{"compound": "orthorhombic Zr4ON3", "space_group": "Cmmm, No. 65", "method": "r2SCAN meta-GGA", "lowest principal value of ρe-ph at room temperature from r2SCAN with any correction for spin-orbit interaction [micro-ohm cm]": 20.64}
{"compound": "tetragonal Zr4Al2S", "space_group": "I-42d, No. 122", "system": "spin-orbit: if heavy", "method": "r2SCAN meta-GGA", "lowest principal value of ρe-ph at room temperature from r2SCAN with any correction for spin-orbit interaction [micro-ohm cm]": 81.66, "resistivity along the most resistive direction divided by that along the least resistive (r²SCAN, any spin-orbit correction included)": 1.33, "electron-phonon resistivity at 77 K in the Ziman approximation [micro-ohm cm]": 17.13, "temperature coefficient of the phonon-limited resistivity at room temperature (r2SCAN, with any spin-orbit correction) [% per K]": 0.359, "Drude relaxation time at room temperature (r2SCAN, with any spin-orbit correction) [fs]": 7.1, "r2SCAN plasma energy including any spin-orbit correction [eV]": 2.66}